- SrMgZnSn2 [I-4m2]: r2SCAN states at the Fermi level per eV per atom of its element (Sr 4d) 0.31, states at the Fermi level per eV per atom of its element (Zn 3d) 0.007, states at the Fermi level per eV per atom of its element (Sn 5s) 0.054, states at the Fermi level per eV per atom of its element (Sn 5p) 0.29
- YAu2Zn2Ga [P-3m1]: r2SCAN states at the Fermi level per eV per atom of its element (Y 4d) 0.81, states at the Fermi level per eV per atom of its element (Au 5d) 0.081, states at the Fermi level per eV per atom of its element (Zn 3d) 0.008, states at the Fermi level per eV per atom of its element (Ga 4s) 0.062, states at the Fermi level per eV per atom of its element (Ga 4p) 0.37
- monoclinic Nb5Mo5Si6 [Cm, no. 8]: r2SCAN states at the Fermi level per eV per atom of its element (Nb 4d) 0.66, states at the Fermi level per eV per atom of its element (Mo 4d) 0.90, states at the Fermi level per eV per atom of its element (Si 3p) 0.12
- HoPt2In [P63/mmc]: r2SCAN states at the Fermi level per eV per atom of its element (Ho 5d) 0.59, states at the Fermi level per eV per atom of its element (Pt 5d) 0.23, states at the Fermi level per eV per atom of its element (In 5s) 0.047, states at the Fermi level per eV per atom of its element (In 5p) 0.77
- tetragonal NaAg2Cd4 [I4/mmm, no. 139]: r2SCAN states at the Fermi level per eV per atom of its element (Ag 4d) 0.035, states at the Fermi level per eV per atom of its element (Cd 4d) 0.005
- cubic ScTaFeRu [F-43m, no. 216]: r2SCAN states at the Fermi level per eV per atom of its element (Sc 3d) 0.10, states at the Fermi level per eV per atom of its element (Ta 5d) 0.26, states at the Fermi level per eV per atom of its element (Fe 3d) 0.35, states at the Fermi level per eV per atom of its element (Ru 4d) 0.15
- hexagonal BaVS3 [P63/mmc]: r2SCAN states at the Fermi level per eV per atom of its element (Ba 5d) 0.049, states at the Fermi level per eV per atom of its element (V 3d) 1.37, states at the Fermi level per eV per atom of its element (S 3p) 0.22
- monoclinic Ba3Ga4Sn7 [C2/m, no. 12]: r2SCAN states at the Fermi level per eV per atom of its element (Ba 5d) 0.27, states at the Fermi level per eV per atom of its element (Ga 4s) 0.091, states at the Fermi level per eV per atom of its element (Ga 4p) 0.20, states at the Fermi level per eV per atom of its element (Sn 5s) 0.064, states at the Fermi level per eV per atom of its element (Sn 5p) 0.29
- Sc4CNS2 [P2/m]: r2SCAN states at the Fermi level per eV per atom of its element (Sc 3d) 0.42, states at the Fermi level per eV per atom of its element (C 2p) 0.053, states at the Fermi level per eV per atom of its element (N 2p) 0.034, states at the Fermi level per eV per atom of its element (S 3p) 0.047
- NbMn4Ga [F-43m]: r2SCAN states at the Fermi level per eV per atom of its element (Nb 4d) 0.69, states at the Fermi level per eV per atom of its element (Mn 3d) 0.77, states at the Fermi level per eV per atom of its element (Ga 4s) 0.023, states at the Fermi level per eV per atom of its element (Ga 4p) 0.34
- monoclinic Np2Tc3Ge4 [P21/c, no. 14]: r2SCAN states at the Fermi level per eV per atom of its element (Np 6d) 0.29, states at the Fermi level per eV per atom of its element (Np 5f) 0.70, states at the Fermi level per eV per atom of its element (Tc 4d) 0.78, states at the Fermi level per eV per atom of its element (Ge 4s) 0.013, states at the Fermi level per eV per atom of its element (Ge 4p) 0.15
- hexagonal ThCu2In [P63/mmc, no. 194]: r2SCAN states at the Fermi level per eV per atom of its element (Th 6d) 0.83, states at the Fermi level per eV per atom of its element (Th 5f) 0.26, states at the Fermi level per eV per atom of its element (Cu 3d) 0.11, states at the Fermi level per eV per atom of its element (In 5s) 0.016, states at the Fermi level per eV per atom of its element (In 5p) 0.75
- monoclinic Th4P3N2 [C2/m, no. 12]: r2SCAN states at the Fermi level per eV per atom of its element (Th 6d) 0.42, states at the Fermi level per eV per atom of its element (Th 5f) 0.15, states at the Fermi level per eV per atom of its element (P 3p) 0.066, states at the Fermi level per eV per atom of its element (N 2p) 0.062
- orthorhombic Ti2NbMo [Cmcm, no. 63]: r2SCAN states at the Fermi level per eV per atom of its element (Ti 3d) 1.24, states at the Fermi level per eV per atom of its element (Nb 4d) 0.90, states at the Fermi level per eV per atom of its element (Mo 4d) 0.53
- RbCaMn2Br8 [P-3]: r²SCAN+U+rVV10 states at the Fermi level per eV per atom of its element (Ca 3d) 0.070, states at the Fermi level per eV per atom of its element (Mn 3d) 0.70, states at the Fermi level per eV per atom of its element (Br 4p) 1.00
- LiMo6S8 [R-3]: r2SCAN states at the Fermi level per eV per atom of its element (Mo 4d) 0.92, states at the Fermi level per eV per atom of its element (S 3p) 0.24
- tetragonal Y5Co2Si [I4/mcm, no. 140]: r2SCAN states at the Fermi level per eV per atom of its element (Y 4d) 0.63, states at the Fermi level per eV per atom of its element (Co 3d) 0.42, states at the Fermi level per eV per atom of its element (Si 3p) 0.23
- rhombohedral La3Pt8Al [R3m, no. 160]: r2SCAN states at the Fermi level per eV per atom of its element (La 5d) 0.62, states at the Fermi level per eV per atom of its element (La 4f) 0.087, states at the Fermi level per eV per atom of its element (Pt 5d) 0.34, states at the Fermi level per eV per atom of its element (Al 3p) 0.83
- monoclinic Mg2Ag3Ga8 [C2/m, no. 12]: r2SCAN states at the Fermi level per eV per atom of its element (Ag 4d) 0.063, states at the Fermi level per eV per atom of its element (Ga 4s) 0.094, states at the Fermi level per eV per atom of its element (Ga 4p) 0.34
- tetragonal BaMg2ZnGa [I4mm, no. 107]: r2SCAN states at the Fermi level per eV per atom of its element (Ba 5d) 0.97, states at the Fermi level per eV per atom of its element (Zn 3d) 0.007, states at the Fermi level per eV per atom of its element (Ga 4s) 0.043, states at the Fermi level per eV per atom of its element (Ga 4p) 0.77
- monoclinic RuRhSb6 [C2/m, no. 12]: r²SCAN+rVV10 states at the Fermi level per eV per atom of its element (Ru 4d) 0.87, states at the Fermi level per eV per atom of its element (Rh 4d) 0.14, states at the Fermi level per eV per atom of its element (Sb 5s) 0.010, states at the Fermi level per eV per atom of its element (Sb 5p) 0.38
- monoclinic Ce2NpTaN6 [P21/c, no. 14]: r2SCAN states at the Fermi level per eV per atom of its element (Ce 5d) 0.028, states at the Fermi level per eV per atom of its element (Ce 4f) 2.84, states at the Fermi level per eV per atom of its element (Np 6d) 0.042, states at the Fermi level per eV per atom of its element (Np 5f) 0.52, states at the Fermi level per eV per atom of its element (Ta 5d) 0.14, states at the Fermi level per eV per atom of its element (N 2p) 0.024
- tetragonal TaFe2Al5 [I4/mmm, no. 139]: r2SCAN states at the Fermi level per eV per atom of its element (Ta 5d) 0.53, states at the Fermi level per eV per atom of its element (Fe 3d) 0.79, states at the Fermi level per eV per atom of its element (Al 3p) 0.093
- tetragonal Ti4CoBi2 [I4/mcm, no. 140]: r2SCAN states at the Fermi level per eV per atom of its element (Ti 3d) 0.54, states at the Fermi level per eV per atom of its element (Co 3d) 0.29, states at the Fermi level per eV per atom of its element (Bi 6s) 0.005, states at the Fermi level per eV per atom of its element (Bi 6p) 0.057
- orthorhombic LaTe3 [Cmcm, no. 63]: r²SCAN+rVV10 states at the Fermi level per eV per atom of its element (La 5d) 0.026, states at the Fermi level per eV per atom of its element (La 4f) 0.024, states at the Fermi level per eV per atom of its element (Te 5s) 0.015, states at the Fermi level per eV per atom of its element (Te 5p) 0.22
- monoclinic AgV2S4 [C2/m, no. 12]: r2SCAN states at the Fermi level per eV per atom of its element (Ag 4d) 0.057, states at the Fermi level per eV per atom of its element (V 3d) 1.00, states at the Fermi level per eV per atom of its element (S 3p) 0.13
- orthorhombic Ti13In3 [Amm2, no. 38]: r2SCAN states at the Fermi level per eV per atom of its element (Ti 3d) 0.74, states at the Fermi level per eV per atom of its element (In 5s) 0.022, states at the Fermi level per eV per atom of its element (In 5p) 0.28
- orthorhombic TbOsB2 [Pnma, no. 62]: r2SCAN states at the Fermi level per eV per atom of its element (Tb 5d) 0.25, states at the Fermi level per eV per atom of its element (Os 5d) 0.78, states at the Fermi level per eV per atom of its element (B 2p) 0.19
- V2CSe [P63/mmc]: r2SCAN states at the Fermi level per eV per atom of its element (V 3d) 1.15, states at the Fermi level per eV per atom of its element (C 2p) 0.071, states at the Fermi level per eV per atom of its element (Se 4p) 0.14
- tetragonal FeNiZn2 [P4/mmm, no. 123]: r2SCAN states at the Fermi level per eV per atom of its element (Fe 3d) 0.65, states at the Fermi level per eV per atom of its element (Ni 3d) 0.46, states at the Fermi level per eV per atom of its element (Zn 3d) 0.012
- orthorhombic Ag3S2 [Fdd2, no. 43]: r2SCAN states at the Fermi level per eV per atom of its element (Ag 4d) 0.22, states at the Fermi level per eV per atom of its element (S 3p) 0.75
- monoclinic Cu2InGe [P21/m, no. 11]: r2SCAN states at the Fermi level per eV per atom of its element (Cu 3d) 0.097, states at the Fermi level per eV per atom of its element (In 5s) 0.097, states at the Fermi level per eV per atom of its element (In 5p) 0.29, states at the Fermi level per eV per atom of its element (Ge 4s) 0.054, states at the Fermi level per eV per atom of its element (Ge 4p) 0.45